DFT results

Within r2SCAN+rVV10 on r2SCAN geometries, cleavage along a (111) plane decorated with H interstitials in carbon (C) (Fd3̄m) (36.48 H atoms/nm² (2 per primitive in-plane cell), charge-neutral supercell, cleaved between atomic layers 1.54 Å apart) (remark: not checked against measurements; the guests by themselves already part the crystal) is found to have a change in relaxed ideal work of fracture per H atom (energy at the new surface minus that in the bulk, negative if embrittling) of -1.77 eV, a relative change in relaxed cleavage energy compared with the pristine crystal of -97.4 % and a relaxed work of separation W_sep (both surfaces combined) of 0.275 J/m2.
Cleavage through a sheet of interstitial H in the (10-10) plane of GaN (P63mc) (wurtzite structure, 3.02 H per nm² or 1 per 2 primitive cells of the plane, neutral cell, cut between atomic planes 1.84 Å apart, with Ga and N outermost on both sides) was studied in PBEsol on rescaled r2SCAN geometries (remark: not checked against measurements), where its change in relaxed ideal work of fracture per H atom (energy at the new surface minus that in the bulk, negative if embrittling) equals -3.20 eV, its relative change in relaxed cleavage energy compared with the pristine crystal equals -43.7 % and its relaxed work of separation W_sep (both surfaces combined) equals 1.997 J/m2.
Within r²SCAN, cleavage through a sheet of interstitial H in the (110) plane of GaAs (F-43m) (4.4 H per nm² or 1 per primitive cell of the plane, neutral cell, cut between atomic planes 2.00 Å apart, with Ga and As outermost on both sides) (remark: not checked against measurements; the guests' form in the crystal is probably only metastable) is found to have a change in relaxed ideal work of fracture per H atom (energy at the new surface minus that in the bulk, negative if embrittling) of -1.22 eV, a relative change in relaxed cleavage energy compared with the pristine crystal of -60.3 % and a relaxed work of separation W_sep (both surfaces combined) of 0.566 J/m2.